Simulation summary

According to r²SCAN + T-matrix and Boltzmann transport, W on C's site in 4H-SiC in P63mc (4H polytype, hexagonal (h) C site, charge +3, 1 unpaired electron, W relaxed off the site, like an interstitial beside a vacancy, no free-carrier scattering, averaged over directions) (remark: this method missed its lab check on dopants that give free carriers; the defect's scattering is probably a little low; leaves out scattering by the defect's spin or reorientation; rough, as it's largely extrapolated to long waves) has a lattice thermal conductivity at 300 K (1e21 defects/cm³) of 25.8 W/(m K).
At the r²SCAN + T-matrix and Boltzmann transport level, interstitial N in wurtzite ZnO in P63mc (charge +1, 2 unpaired electrons, no free-carrier scattering, 1e20 defects/cm³, averaged over directions) (remark: this method missed its lab check on dopants that give free carriers; the defect's scattering is probably a little low; leaves out scattering by the defect's spin or reorientation; rough, as an atom is too loosely held to be harmonic) shows a lattice thermal conductivity at 300 K (with only the defect's force-constant change, as if it had no mass) of 36.5 W/(m K).